Calculated properties

[r2SCAN on r2SCAN+rVV10 geometries] GeS2 in the amorphous state, reaction Ge-S + H2 → Ge-H + H-S of one molecule with one Ge-S bond, attack at the Ge of one GeS3 unit, 2.14 Å bond picked for low final-state energy, leaving S shared by 2 Ge with a bridging angle of 104° (remark: not checked against measurements; a learned potential made the glass): energy of the molecule beside the bond before it reacts (relative to the free gas and the empty glass) = -0.01 eV
[r2SCAN on r2SCAN+rVV10 geometries] a-SiC:H with 42 at.% H (modeled as Si40C44H60), reaction Si-CH3 + CH3OH → Si-OCH3 + CH4 of one molecule with one Si-CH3 bond, at a representative 1.88 Å Si–C bond, with the attacked Si coordinated by 4 C, and the leaving C by 3 H and 1 Si at 106°, 108° and 120° to that bond (remark: not checked against measurements; the glass is a bond-switching model): energy of the molecule beside the bond before it reacts (relative to the free gas and the empty glass) = 0.77 eV
[rev-vdW-DF2 on r2SCAN+rVV10 geometries] a-Si:H (10% H, H12Si108 cell), reaction Si-Si + H2S → Si-SH + H-Si of one molecule with one Si-Si bond, at one 2.45 Å bond picked for a low product, with the attacked Si bonded to 1 H and 3 Si, and the leaving Si to 4 Si at angles of 109°, 119° and 122° to the bond (remark: not checked against measurements; a learned potential made the glass; some cells of the glass have a lower form): energy of the molecule beside the bond before it reacts (relative to the free gas and the empty glass) = -0.51 eV
[r2SCAN on r2SCAN+rVV10 geometries] amorphous SiOCN with 11 at.% H (Si40O40N18C10H14 model), reaction Si-C + HCl → Si-Cl + H-C of one molecule with one Si-C bond, for cleavage of one typical Si–C bond of length 2.02 Å, Si center bound to 2 O and 2 C, departing C bound to 4 Si, angles at C of 100°, 110° and 122° to the bond (remark: not checked against measurements; the glass is a bond-switching model): energy of the molecule beside the bond before it reacts (relative to the free gas and the empty glass) = -0.13 eV
[r2SCAN on r2SCAN+rVV10 geometries] amorphous GeSe, reaction Ge-Se + HCl → Ge-Cl + H-Se of one molecule with one Ge-Se bond, at one 2.4 Å bond picked as typical, with the attacked Ge bonded to 4 Se, and the leaving Se to 2 Ge at an angle of 98° to the bond (remark: not checked against measurements; a learned potential made the glass): energy of the molecule beside the bond before it reacts (relative to the free gas and the empty glass) = 0.41 eV
[r2SCAN+rVV10] SiO2 glass with six Si atoms per OH group (represented by Si36O75H6), reaction Si-OH + H2S → Si-SH + H2O of one molecule with one Si-OH bond, scission of one typical 1.62 Å bond, first shell of attacked Si: 4 O, of departing O: 1 H + 1 Si, O-centered angle involving this bond 114° (remark: not checked against measurements; the glass is a bond-switching model): energy of the molecule beside the bond before it reacts (relative to the free gas and the empty glass) = -0.51 eV